First-principles data

Q: What does r2SCAN (our DFT code, four layers) give for oxygen chemisorbed on a one-atom-thick rhenium overlayer on platinum on the (111) face of palladium at -2 percent strain?
A: The adsorption energy E_ads of O at 1/4 monolayer is -3.48 eV and the ΔWF at 1/4 ML coverage is -0.17 eV.

Q: What does PET-MAD (a learned potential) give for oxygen on Al(111) at -4.5% strain?
A: The adsorption energy E_ads of O at 1/4 monolayer is -5.35 eV, the oxygen adsorption energy for the coverage step from 1/4 to 1/2 ML is -5.36 eV, the adsorption energy of oxygen on increasing the coverage from 1/2 to 1 ML is -5.56 eV and the perpendicular stretch frequency ν⊥ of O adatoms at 1/4 ML is 443 cm^-1.

Task: estimate the PET-MAD (a learned potential) result for oxygen adsorbed on Cu(111) strained by +5.5%.
Answer: adsorption energy E_ads of O at 1/4 monolayer -2.96 eV, oxygen adsorption energy for the coverage step from 1/4 to 1/2 ML -1.87 eV, adsorption energy of oxygen on increasing the coverage from 1/2 to 1 ML -0.163 eV and perpendicular stretch frequency ν⊥ of O adatoms at 1/4 ML 402 cm^-1

Task: estimate the the mean of r2SCAN and BEEF-vdW result for oxygen adsorbed on Ni(111) strained by +8%.
Answer: adsorption energy E_ads of O at 1/4 monolayer -2.70 eV, oxygen adsorption energy for the coverage step from 1/4 to 1/2 ML -2.03 eV, adsorption energy of oxygen on increasing the coverage from 1/2 to 1 ML -0.785 eV, ΔWF at 1/4 ML coverage 0.74 eV and energy to exchange the top two layers with adsorbed oxygen 0.00 eV per atom

Task: estimate the r2SCAN (our DFT code) result for oxygen on +3%-strained Rh_ML/Ru(0001).
Answer: adsorption energy E_ads of O at 1/4 monolayer -2.18 eV, oxygen adsorption energy for the coverage step from 1/4 to 1/2 ML -1.76 eV, ΔWF at 1/4 ML coverage 0.31 eV and perpendicular stretch frequency ν⊥ of O adatoms at 1/4 ML 452 cm^-1

Q: What does PET-MAD (a learned potential) give for oxygen adsorbed on Hf(0001) strained by +2%?
A: The adsorption energy E_ads of O at 1/4 monolayer is -7.48 eV, the oxygen adsorption energy for the coverage step from 1/4 to 1/2 ML is -7.05 eV, the adsorption energy of oxygen on increasing the coverage from 1/2 to 1 ML is -6.55 eV and the perpendicular stretch frequency ν⊥ of O adatoms at 1/4 ML is 462 cm^-1.

Task: estimate the BEEF-vdW (Quantum ESPRESSO) result for O* on -1.3%-strained Os_ML/Ru/Os(0001).
Answer: adsorption energy E_ads of O at 1/4 monolayer -2.42 eV, oxygen adsorption energy for the coverage step from 1/4 to 1/2 ML -2.06 eV, ΔWF at 1/4 ML coverage 0.13 eV and perpendicular stretch frequency ν⊥ of O adatoms at 1/4 ML 498 cm^-1

Task: estimate the BEEF-vdW (VASP) result for oxygen on Pt(111) at +6% strain.
Answer: adsorption energy E_ads of O at 1/4 monolayer -1.49 eV, oxygen adsorption energy for the coverage step from 1/4 to 1/2 ML -1.08 eV, adsorption energy of oxygen on increasing the coverage from 1/2 to 1 ML -0.382 eV and ΔWF at 1/4 ML coverage 0.21 eV

Q: What does PET-MAD (a learned potential) give for oxygen on +3%-strained Pt_ML/Pd(111)?
A: The adsorption energy E_ads of O at 1/4 monolayer is -2.20 eV, the oxygen adsorption energy for the coverage step from 1/4 to 1/2 ML is -1.60 eV, the adsorption energy of oxygen on increasing the coverage from 1/2 to 1 ML is -0.532 eV and the perpendicular stretch frequency ν⊥ of O adatoms at 1/4 ML is 412 cm^-1.

Q: What does the mean of r2SCAN and BEEF-vdW give for oxygen adsorbed on a single atomic layer of aluminum on ruthenium (0001)?
A: The adsorption energy E_ads of O at 1/4 monolayer is -4.56 eV, the oxygen adsorption energy for the coverage step from 1/4 to 1/2 ML is -4.49 eV, the adsorption energy of oxygen on increasing the coverage from 1/2 to 1 ML is -4.60 eV, the ΔWF at 1/4 ML coverage is 0.38 eV, the perpendicular stretch frequency ν⊥ of O adatoms at 1/4 ML is 477 cm^-1 and the energy to exchange the top two layers with adsorbed oxygen is 1.2 eV per atom.